bare (110) face of tungsten, reaction Al(iBu)3 → Al(iBu)2* + iBu* (Al(iBu)3 = triisobutylaluminium) at a full inhibitor layer of aniline (bound by aniline → C6H6N* + ½ H2; 2.7 per nm²), at a gas pressure of 10 Pa, in a 1.48 nm² simulation cell | transition-state theory on r2SCAN+rVV10 (remark: not checked against measurements; an unconfirmed saddle; with estimated vibrations) | log10 of the prefactor of the reaction from the adsorbed state in s⁻¹ at 250 °C: 13.1 | log10 of the forward rate constant from the adsorbed state (s⁻¹) at 250 °C: -16.2
bare (001) face of TiSi2 in the C54 structure (Strukturbericht notation), reaction Hf(MeCp)2Me(OMe) → Hf(MeCp)2Me* + OMe* (Hf(MeCp)2Me(OMe) = methoxo(methyl)bis(methylcyclopentadienyl)hafnium), lateral cell area: 1.57 nm² | r2SCAN+rVV10 (remark: not checked against measurements; other bonds change too; the slab has a lower form) | reaction energy to the adsorbed products relative to the separated reactants (annealed surface): -2.05 eV
alpha-cristobalite SiO2(101) with a surface Cl concentration of 4.9 atoms nm⁻², reaction Cl* + Hf(NEtMe)4 → NEtMe* + HfCl(NEtMe)3 (Hf(NEtMe)4 = tetrakis(ethylmethylamido)hafnium), at a gas pressure of 10 Pa, in a 1.63 nm² simulation cell | transition-state theory on r2SCAN+rVV10 (remark: this method missed its lab check on sticking probabilities; a lower path may exist) | common logarithm of the net per-site reaction rate in s⁻¹ at 150 °C, competition from other reactions ignored: -8.2 | common logarithm of the net per-site reaction rate in s⁻¹ at 250 °C, competition from other reactions ignored: -7.5 | common logarithm of the net per-site reaction rate in s⁻¹ at 350 °C, competition from other reactions ignored: -7.0 | common logarithm of the net per-site reaction rate in s⁻¹ at 450 °C, competition from other reactions ignored: -6.7
bare (111) face of rhodium, reaction [C5H14NSi]* + Hf(NMe2)4 → NMe2* + [C5H14NSi]Hf(NMe2)3* (Hf(NMe2)4 = tetrakis(dimethylamido)hafnium) at a full inhibitor layer of (dimethylamino)trimethylsilane (bound by SiMe3(NMe2) → SiC5H14N* + ½ H2; 2.0 per nm²), lateral cell area: 0.99 nm² | r2SCAN+rVV10 (remark: not checked against measurements; from a constrained structure, not a true saddle; r2SCAN+rVV10's magnetism here may be an artefact) | apparent barrier (transition state vs. separated reactants): 2.82 eV | activation energy Ea referenced to the adsorbed state: 3.84 eV
native oxide of Co metal (wurtzite CoO(0001) model, 5.7 bridging OH groups per nm²), reaction [C2H5O]* + Ru(tmm)(CO)3 → [C2H5O]Ru(tmm)(CO)2* + CO (Ru(tmm)(CO)3 = tricarbonyl(trimethylenemethane)ruthenium) at a full inhibitor layer of ethanol (bound by EtOH + OH* → C2H5O* + H2O; 5.7 per nm²), less one molecule per cell,, at a gas pressure of 10 Pa, in a 1.40 nm² simulation cell | transition-state theory on HSE06-D3(BJ)//r2SCAN+rVV10 (remark: not checked against measurements; from a constrained structure, not a true saddle; other bonds change too; with estimated vibrations) | log10 of the forward rate constant from the adsorbed state (s⁻¹) at 250 °C: -21.9
hydroxylated ZrO2(-111) in the monoclinic phase, with 4.5 bridging OH/nm², HfCl4 adsorbed on a full inhibitor layer of acetic acid (bound by AcOH + OH* → C2H3O2* + H2O; 4.5 per nm²), at a gas pressure of 10 Pa, in a 1.33 nm² simulation cell | transition-state theory on ωB97M-V//r2SCAN+rVV10 (remark: not checked against measurements; the adsorbed precursor has a lower state, perhaps behind a barrier; with estimated vibrations) | log10 θeq of the intact molecule at 250 °C, neglecting reactions: 0.0
amorphous HfO2 with 6.7 OH/nm², reaction O-H* + Hf(NMe2)4 → O-Hf(NMe2)3* + HNMe2 (Hf(NMe2)4 = tetrakis(dimethylamido)hafnium) at a full inhibitor layer of p-toluidine (bound by toluidine + OH* → C7H8N* + H2O; 4.2 per nm²), less one molecule per cell,, at a gas pressure of 10 Pa, in a 1.19 nm² simulation cell | transition-state theory on ωB97M-V//r2SCAN+rVV10 (remark: not checked against measurements; from a constrained structure, not a true saddle; one patch of a glass that a learned potential made; with estimated vibrations) | log10 of the forward rate constant from the adsorbed state (s⁻¹) at 250 °C: -16.3
Si-OH/Ge-H-terminated Si0.5Ge0.5(100), every dimer having OH on its Si and H on its Ge, on alternate sides of the row, reaction Ge-H* + Ru(tmm)(CO)3 → Ge-Ru(CO)3(tmm·H)* (Ru(tmm)(CO)3 = tricarbonyl(trimethylenemethane)ruthenium), lateral cell area: 1.22 nm² | HSE06-D3(BJ)//r2SCAN+rVV10 with a ωB97M-V cluster correction (remark: not checked against measurements; one random arrangement of the alloy) | final-state energy with products adsorbed, relative to reactants at infinite separation: -1.06 eV
bare (0001) face of ruthenium, reaction Si(OH)(OtBu)3 → Si(OH)(OtBu)2* + OtBu* (Si(OH)(OtBu)3 = tris(tert-butoxy)(hydroxy)silane) at a full inhibitor layer of aniline (bound by aniline → C6H6N* + ½ H2; 1.9 per nm²), at a gas pressure of 10 Pa, in a 1.57 nm² simulation cell | transition-state theory on rev-vdW-DF2//r2SCAN+rVV10 (remark: not checked against measurements; from a constrained structure, not a true saddle; the inhibitors move aside, over an unknown barrier; with estimated vibrations) | log10 of the forward rate constant from the adsorbed state (s⁻¹) at 250 °C: -24.3
amorphous WO3 with 4.1 OH per nm² (a model of tungsten's native oxide), carrying the product of Ru(PhEt)(Et-chd) → Ru(PhEt)* + Et-chd, reaction Ru(PhEt)* + H2 → RuH(PhEt)* + H* (with that H on an atom that held the fragment), 1.46 nm² cell | r2SCAN+rVV10 (remark: one patch of a glass that a learned potential made; the precursor's own reaction is doubtful) | H–O separation at the saddle point for the bond that forms: 2.12 Å | Ru–H separation at the saddle point for the bond that forms: 2.51 Å | H-H separation in the transition state, bond broken in the reaction: 0.75 Å | lower bound on the magnitude of the imaginary vibrational frequency at the transition state: 170 cm-1 | zero-point energy correction to the transition-state energy relative to the separated reactants: 0.07 eV
hydroxylated h-La2O3(0001) with 10.0 OH nm⁻², MoO2Cl2 adsorbed on a full inhibitor layer of aniline (bound by aniline + OH* → C6H6N* + H2O; 3.3 per nm²), lateral cell area: 1.20 nm² | optB88-vdW//r2SCAN+rVV10 (remark: not checked against measurements; the slab has a lower form; the surface has many forms, and lower ones may exist) | molecular E_ads, negative for exothermic adsorption: -0.89 eV
disordered RuO2 on Ru(0001) with an OH density of 3.8 nm⁻² (ruthenium native-oxide model), reaction Mo(NtBu)2(NMe2)2 → Mo(NtBu)2(NMe2)* + NMe2* (Mo(NtBu)2(NMe2)2 = bis(tert-butylimido)bis(dimethylamido)molybdenum), lateral cell area: 1.57 nm² | r2SCAN+rVV10 (remark: one patch of a glass that a learned potential made) | Mo–N separation at the saddle point for the bond that breaks: 2.98 Å | lower bound on the magnitude of the imaginary vibrational frequency at the transition state: 165 cm-1
H-terminated Ge(100)-(2×1), one H per surface dimer atom, reaction Ge-H* + MoO2Cl2 → Ge-MoO2Cl* + HCl, lateral cell area: 1.28 nm² | HSE06-D3(BJ)//r2SCAN+rVV10 (remark: r2SCAN+rVV10 missed its lab check on barriers) | activation energy Ea referenced to the adsorbed state: 1.07 eV | apparent barrier (transition state vs. separated reactants): 0.39 eV
bare cubic TaN(100), distorted, reaction Ru(dmbd)(CO)3 → Ru(dmbd)(CO)2* + CO* (Ru(dmbd)(CO)3 = tricarbonyl(2,3-dimethylbutadiene)ruthenium), 1.54 nm² cell | r2SCAN+rVV10 (remark: a structure isn't fully relaxed; an unconfirmed saddle; the ideal slab's distortion is peculiar to this cell) | Ru–C separation at the saddle point for the bond that breaks: 2.50 Å | lower bound on the magnitude of the imaginary vibrational frequency at the transition state: 21 cm-1
amorphous MoO3 with 4.1 OH/nm² (model of the native oxide on Mo), MoCl5 adsorbed on a full inhibitor layer of (dimethylamino)trimethylsilane (bound by SiMe3(NMe2) + H* → SiC3H9* + C2H7N; 2.7 per nm²), less one molecule per cell,, at a gas pressure of 10 Pa, in a 1.46 nm² simulation cell | transition-state theory on rev-vdW-DF2//r2SCAN+rVV10 (remark: not checked against measurements; one patch of a glass that a learned potential made; with estimated vibrations) | log10 θeq of the intact molecule at 400 °C, neglecting reactions: -6.7
Cu2O(100) slab with 5.6 bridge-bonded OH per nm² (native Cu oxide model), reaction HfCl4 → HfCl4* (between the inhibitors) at a full inhibitor layer of 3-hexyne (bound by hexyne + H* → C6H11*; 2.8 per nm²), lateral cell area: 1.43 nm² | optB88-vdW//r2SCAN+rVV10 (remark: not checked against measurements) | final-state energy with products adsorbed, relative to reactants at infinite separation: -1.46 eV